First-principles data

crystal	space group	system	functional	remark	E_surf [J/m2]	measured
orthorhombic ordered Ta0.5Nb0.5N(010) surface	Pmc2_1	slab thickness = 17.2 Å	PET-OMat-S (machine-learned potential)	-	0.95	-
orthorhombic TiSnS4(110) surface	Imma	slab thickness = 10.0 Å	r²SCAN	doubtful: it includes the strain energy of another functional's geometry	0.33	-
cubic aluminium antimonide (AlSb)	F-43m	(110) surface, slab thickness = 6.5 Å	RPBE+D3	doubtful: it includes the strain energy of another functional's geometry	0.74	-
wurtzite aluminium phosphide(10-10) surface	-	slab thickness = 10.0 Å	PBEsol	-	0.87	-
GaAlPSb	R3m	(11-20) surface, 6.2 Å film	PBEsol	-	0.64	-
pyrite-type palladium diantimonide(001) surface	-	slab thickness = 6.5 Å	PBEsol	-	0.75	-
orthorhombic carborundum (SiC)	Ama2	(100) surface, slab thickness = 8.6 Å	PBEsol	-	0.51	SiC (hexagonal, P63mc): mean surface energy = 3 J/m²
orthorhombic Ru2Rh(001) surface	Cmcm	slab thickness = 8.5 Å	PET-OMat-S (machine-learned potential)	-	2.49	-
orthorhombic tridymite (silicon dioxide)	C222_1	(110) surface, slab thickness = 4.3 Å	PBEsol+D3(BJ)	doubtful: it includes the strain energy of another functional's geometry	0.67	SiO2 (amorphous): mean surface energy = 0.259 J/m² (296 K, surface enthalpy, dried precipitated silica gel, heat of solution calorimetry)
hexagonal LaY(11-20) surface	P-6m2	slab thickness = 9.0 Å	PBEsol	-	0.97	-
rutile-type iridium dioxide(001) surface	-	slab thickness = 6.3 Å	PBE	doubtful: it includes the strain energy of another functional's geometry	2.30	-
CsI	Fm-3m	(001) surface, 11.7 Å film	r²SCAN+D4	doubtful: it includes the strain energy of another functional's geometry	0.10	-
zincblende mercuric telluride(110) surface	-	slab thickness = 9.2 Å	r²SCAN	-	0.14	-
NiAs-type NiTe	P63/mmc	(10-10) surface, 6.9 Å film	LDA	doubtful: it includes the strain energy of another functional's geometry	0.75	-
anosovite-type tritantalum pentanitride(010) surface	-	slab thickness = 10.2 Å	PBEsol	-	1.63	-
trigonal ScInGa2O6(10-10) surface	P-3m1	slab thickness = 5.7 Å	PBE	doubtful: it includes the strain energy of another functional's geometry	0.71	-
ZnSnO3	C2/m	(001) surface, 11.6 Å film	LDA	-	0.86	-
Li4RhH4	I4/m	(001) surface, 6.1 Å film	LDA	-	0.92	-
orthorhombic AgCuIn4(110) surface	Cmme	slab thickness = 7.0 Å	PBEsol	-	0.67	-
rhombohedral ordered Hg0.8Zn0.2Te(11-20) surface	R3m	slab thickness = 4.5 Å	r²SCAN	-	0.13	-
tetragonal Hf2ZrCN2(001) surface	I4/mmm	slab thickness = 6.9 Å	MACE-MPA-0 (machine-learned potential)	-	1.39	-
tetragonal Cs2FI(100) surface	P4/mbm	slab thickness = 17.4 Å	PET-MAD-S 1.6 (machine-learned potential)	-	0.15	-
monoclinic ordered W0.8Mo0.2(110) surface	C2/m	slab thickness = 12.7 Å	EAM (force field)	-	2.87	-
CsCl-type CoTi(110) surface	-	slab thickness = 8.4 Å	PBE	-	1.84	-
GeSiN2O	P21	(100) surface, 19.2 Å film	LDA	doubtful: it includes the strain energy of another functional's geometry	1.87	-
orthorhombic TiIrSi2(100) surface	Pmn2_1	slab thickness = 7.9 Å	PW91	doubtful: it includes the strain energy of another functional's geometry	1.34	-
monoclinic ordered PbS0.8Se0.2(100) surface	C2/m	slab thickness = 12.3 Å	PW91	doubtful: it includes the strain energy of another functional's geometry	0.39	-
monoclinic InGaAl2Sb4(010) surface	Cm	slab thickness = 8.8 Å	PET-OMat-S (machine-learned potential)	-	0.45	-
RbSO2F	P21/m	(001) surface, 20.4 Å film	PBE	doubtful: it includes the strain energy of another functional's geometry	0.18	-
marcasite iron ditelluride(001) surface	-	slab thickness = 7.8 Å	vdW-DF-cx	doubtful: it includes the strain energy of another functional's geometry	1.32	-
ZrSiO4	I41/amd	(110) surface, 4.7 Å film	RPBE	-	1.03	-
trigonal ordered CdS0.5Se0.5(11-20) surface	P3m1	slab thickness = 6.4 Å	PET-OMAD-S+D3(BJ) (machine-learned potential)	-	0.58	-